{"formula": "AgTeS", "sg": "P1", "xc": "r2SCAN+rVV10 and r2SCAN", "mean energy of the longitudinal polar phonons [meV]": 18}
{"formula": "Cs₂Tb₆N₂Te₇", "sg": "C2/m", "xc": "r2SCAN+rVV10 and r2SCAN", "mean energy of the longitudinal polar phonons [meV]": 23}
{"formula": "Dy₂Se₃", "sg": "Pnma", "xc": "r²SCAN", "mean energy of the longitudinal polar phonons [meV]": 24}
{"formula": "RbLaSe2", "sg": "R-3m", "xc": "r2SCAN+rVV10 and r2SCAN", "mean energy of the longitudinal polar phonons [meV]": 23}
{"formula": "LiHoSe₂", "sg": "R3̄m", "xc": "r²SCAN", "mean energy of the longitudinal polar phonons [meV]": 32}
{"formula": "BiSbTe₂S", "sg": "R3m", "xc": "r2SCAN+rVV10 and r2SCAN", "mean energy of the longitudinal polar phonons [meV]": 21}
{"formula": "ScAsO₃", "sg": "R3m", "xc": "r²SCAN", "mean energy of the longitudinal polar phonons [meV]": 79}
{"formula": "Mg3ZnO4", "sg": "Cm", "xc": "r²SCAN", "mean energy of the longitudinal polar phonons [meV]": 82}
{"formula": "SrZn(SeO₃)₂", "sg": "P2₁/c", "xc": "r²SCAN", "mean energy of the longitudinal polar phonons [meV]": 44}
{"formula": "MgZrN₂", "sg": "Pnma", "xc": "r²SCAN", "mean energy of the longitudinal polar phonons [meV]": 79}
{"formula": "Sr2MgP2", "sg": "Ibam", "xc": "r2SCAN+rVV10 and r2SCAN", "mean energy of the longitudinal polar phonons [meV]": 33}
{"formula": "Cs₂AgInCl₆ double perovskite", "xc": "r2SCAN+rVV10 and r2SCAN", "mean energy of the longitudinal polar phonons [meV]": 21}